{"compound": "Sr2Cd(PO4)2", "space_group": "R3, No. 146", "method": "r2SCAN", "binding energy of a hydrogen-like donor [meV]": 52.91, "orbital radius of a hydrogen-like donor [Å]": 8.8, "static permittivity that screens a point charge": 16.8}
{"compound": "LiIn2S3Cl", "space_group": "P4332, No. 212", "method": "r²SCAN+rVV10", "binding energy of a hydrogen-like donor [meV]": 77.5, "orbital radius of a hydrogen-like donor [Å]": 9.2, "static permittivity that screens a point charge": 10.4}
{"compound": "ordered Mg0.5Hg0.5Te", "space_group": "Pmc21, No. 26", "method": "r²SCAN+rVV10", "binding energy of a hydrogen-like donor [meV]": 11.2, "orbital radius of a hydrogen-like donor [Å]": 52.0, "static permittivity that screens a point charge": 12.4}
{"compound": "Ca3BN3", "space_group": "P4/mmm, No. 123", "method": "r2SCAN", "binding energy of a hydrogen-like donor [meV]": 28.6, "orbital radius of a hydrogen-like donor [Å]": 15.8, "static permittivity that screens a point charge": 15.7}
{"compound": "Ca2Mg2SeS3", "space_group": "P2/c", "method": "r2SCAN", "binding energy of a hydrogen-like donor [meV]": 44.0, "orbital radius of a hydrogen-like donor [Å]": 10.6, "static permittivity that screens a point charge": 15.5}
{"compound": "zincblende cadmium sulfide", "method": "r2SCAN", "binding energy of a hydrogen-like donor [meV]": 27.8, "orbital radius of a hydrogen-like donor [Å]": 28.4, "static permittivity that screens a point charge": 9.1}
{"compound": "NaLu2CuSe4", "space_group": "R3m, No. 160", "method": "r²SCAN+rVV10", "binding energy of a hydrogen-like donor [meV]": 108.9, "orbital radius of a hydrogen-like donor [Å]": 5.0, "static permittivity that screens a point charge": 13.2}
{"compound": "ZnGaGeAs3", "space_group": "C2221, No. 20", "method": "r²SCAN+rVV10", "binding energy of a hydrogen-like donor [meV]": 3.1, "orbital radius of a hydrogen-like donor [Å]": 160.5, "static permittivity that screens a point charge": 14.5}
{"compound": "TiV2O7", "space_group": "Pa-3", "method": "r2SCAN", "binding energy of a hydrogen-like donor [meV]": 8.9, "orbital radius of a hydrogen-like donor [Å]": 18.2, "static permittivity that screens a point charge": 44.6}
{"compound": "Zn4In3GaAs4Te4", "space_group": "Cm", "method": "r²SCAN+rVV10", "binding energy of a hydrogen-like donor [meV]": 5.6, "orbital radius of a hydrogen-like donor [Å]": 101.9, "static permittivity that screens a point charge": 12.7}
{"compound": "chalcopyrite In0.5Ga0.5P", "method": "r2SCAN", "binding energy of a hydrogen-like donor [meV]": 9.7, "orbital radius of a hydrogen-like donor [Å]": 60.6, "static permittivity that screens a point charge": 12.2}
{"compound": "HgAl2SiAs4", "space_group": "I-42m", "method": "r²SCAN+rVV10", "binding energy of a hydrogen-like donor [meV]": 10.9, "orbital radius of a hydrogen-like donor [Å]": 48.2, "static permittivity that screens a point charge": 13.4}
{"compound": "Zn5S3F4", "space_group": "P-4m2, No. 115", "method": "r²SCAN+rVV10", "binding energy of a hydrogen-like donor [meV]": 76.8, "orbital radius of a hydrogen-like donor [Å]": 12.2}
{"compound": "defect chalcopyrite cadmium indium selenide", "method": "r²SCAN+rVV10", "binding energy of a hydrogen-like donor [meV]": 20.2, "orbital radius of a hydrogen-like donor [Å]": 35.2, "static permittivity that screens a point charge": 10.1}
{"compound": "Ag2HgGeSeS3", "space_group": "Cm, No. 8", "method": "r2SCAN", "binding energy of a hydrogen-like donor [meV]": 6.6, "orbital radius of a hydrogen-like donor [Å]": 75.1, "static permittivity that screens a point charge": 14.6}
{"compound": "Cd3SiAs2S2", "space_group": "P-4m2, No. 115", "method": "r2SCAN", "binding energy of a hydrogen-like donor [meV]": 11.2, "orbital radius of a hydrogen-like donor [Å]": 54.4, "static permittivity that screens a point charge": 11.8}
{"compound": "ordered Hg0.5Cd0.5SiAs2", "space_group": "Pc, No. 7", "method": "r2SCAN", "binding energy of a hydrogen-like donor [meV]": 2.9, "orbital radius of a hydrogen-like donor [Å]": 148.7, "static permittivity that screens a point charge": 16.5}
{"compound": "Hg2Ga2S5", "space_group": "C2, No. 5", "method": "r2SCAN", "binding energy of a hydrogen-like donor [meV]": 17.4, "orbital radius of a hydrogen-like donor [Å]": 30.2, "static permittivity that screens a point charge": 13.8}
{"compound": "pyrite-type MgTe2", "space_group": "Pa-3", "method": "r²SCAN+rVV10", "binding energy of a hydrogen-like donor [meV]": 46.7, "orbital radius of a hydrogen-like donor [Å]": 12.4, "static permittivity that screens a point charge": 12.5}
{"compound": "zincblende gallium nitride", "method": "r2SCAN", "binding energy of a hydrogen-like donor [meV]": 26.2, "orbital radius of a hydrogen-like donor [Å]": 27.6, "static permittivity that screens a point charge": 9.9}
{"compound": "Ba2InO3Cl", "space_group": "P4/nmm, No. 129", "method": "r²SCAN+rVV10", "binding energy of a hydrogen-like donor [meV]": 28.1, "orbital radius of a hydrogen-like donor [Å]": 14.9, "static permittivity that screens a point charge": 17.3}
{"compound": "ScIn3Se6", "space_group": "R3, No. 146", "method": "r²SCAN+rVV10", "binding energy of a hydrogen-like donor [meV]": 3.3, "orbital radius of a hydrogen-like donor [Å]": 96.5, "static permittivity that screens a point charge": 22.7}
{"compound": "MgCd2Se2S", "space_group": "Cmc21, No. 36", "method": "r²SCAN+rVV10", "binding energy of a hydrogen-like donor [meV]": 37.5, "orbital radius of a hydrogen-like donor [Å]": 23.1, "static permittivity that screens a point charge": 8.3}
{"compound": "GaSiCN", "space_group": "P3m1, No. 156", "method": "r2SCAN", "binding energy of a hydrogen-like donor [meV]": 43.8, "orbital radius of a hydrogen-like donor [Å]": 16.5, "static permittivity that screens a point charge": 9.9}
{"compound": "Y3InSe6", "space_group": "Cmc21, No. 36", "method": "r²SCAN+rVV10", "binding energy of a hydrogen-like donor [meV]": 92.2, "orbital radius of a hydrogen-like donor [Å]": 5.7, "static permittivity that screens a point charge": 13.7}
{"compound": "LiSrAs", "space_group": "P63/mmc, No. 194", "method": "r²SCAN+rVV10", "binding energy of a hydrogen-like donor [meV]": 27.7, "orbital radius of a hydrogen-like donor [Å]": 13.5, "static permittivity that screens a point charge": 18.5}
{"compound": "spinel zinc thioaluminate", "method": "r²SCAN+rVV10", "binding energy of a hydrogen-like donor [meV]": 62.2, "orbital radius of a hydrogen-like donor [Å]": 11.1, "static permittivity that screens a point charge": 10.4}
{"compound": "InS (indium monosulfide)", "space_group": "Pbca, No. 61", "method": "r2SCAN", "binding energy of a hydrogen-like donor [meV]": 62.5, "orbital radius of a hydrogen-like donor [Å]": 9.3, "static permittivity that screens a point charge": 12.6}
{"compound": "HoAgTi2O6", "space_group": "Pm, No. 6", "method": "r2SCAN", "binding energy of a hydrogen-like donor [meV]": 2.4, "orbital radius of a hydrogen-like donor [Å]": 27.9, "static permittivity that screens a point charge": 111.5}
{"compound": "GeSi3", "space_group": "P-4m2", "method": "r2SCAN", "binding energy of a hydrogen-like donor [meV]": 29.6, "orbital radius of a hydrogen-like donor [Å]": 19.6, "static permittivity that screens a point charge": 12.3}
{"compound": "chalcopyrite CdSiAs2", "space_group": "I-42d", "method": "r2SCAN", "binding energy of a hydrogen-like donor [meV]": 5.6, "orbital radius of a hydrogen-like donor [Å]": 92.5, "static permittivity that screens a point charge": 13.9}
{"compound": "Cd3Ga2Ge3O12", "space_group": "Ia-3d", "method": "r2SCAN", "binding energy of a hydrogen-like donor [meV]": 32.62, "orbital radius of a hydrogen-like donor [Å]": 18.9, "static permittivity that screens a point charge": 11.6}